Compound & Symmetry & Case & Method & Remark & Net spin moment of the cell [μB] & Largest spin moment on one atom [μB] \\
\hline
In3Al5P6As2 & Pm & Hg substituting for In (site 2 of 3), 1 in 6 & r²SCAN & doubtful & 0.250 & 0.052 \\